[r²SCAN] Hf2Ni9Zn [No. 123]: spontaneous magnetization = 0.10 T, Fermi-level spin polarization = -68 %
[r²SCAN] Sc3NiAl2C [Fd-3m]: spontaneous magnetization = 0.022 T, Fermi-level spin polarization = 13 %
[r2SCAN+U] Ce6NbO12 [No. 148]: spontaneous magnetization = 0.20 T, Fermi-level spin polarization = 100 %
[r2SCAN+U] K2MnO4 [No. 62]: spontaneous magnetization = 0.10 T
[r²SCAN] WCo2Ni6 [C2/m]: spontaneous magnetization = 0.58 T, Fermi-level spin polarization = -42 %
[r2SCAN+U] Zn2Fe(PO4)2·4H2O [P21/c]: spontaneous magnetization = 0.20 T
[r2SCAN+U] Gd2V2O7 [No. 5]: spontaneous magnetization = 0.14 T
[r²SCAN] Ni3PdO [No. 221]: spontaneous magnetization = 0.39 T, Fermi-level spin polarization = -78 %
[r²SCAN] Mn4Ni4GeSi3 [No. 6]: spontaneous magnetization = 0.98 T, Fermi-level spin polarization = -24 %
[r²SCAN] VMnCoRu [No. 216]: spontaneous magnetization = 1.13 T, Fermi-level spin polarization = 12 %
[r2SCAN+U+rVV10] C12H18Co3N4O18 [No. 2]: spontaneous magnetization = 0.072 T
[r²SCAN] La5PtCu2 [No. 140]: spontaneous magnetization = 0.10 T, Fermi-level spin polarization = 9 %
[r²SCAN] LiEuPS4 [No. 142]: spontaneous magnetization = 0.50 T
[r²SCAN] Ti2Te3 [No. 12]: spontaneous magnetization = 0.18 T, Fermi-level spin polarization = 84 %
[r²SCAN] MnCo10B3 [No. 225]: spontaneous magnetization = 1.46 T, Fermi-level spin polarization = -49 %
[r2SCAN+rVV10] HfTi4Te8 [No. 5]: spontaneous magnetization = 0.11 T, Fermi-level spin polarization = 45 %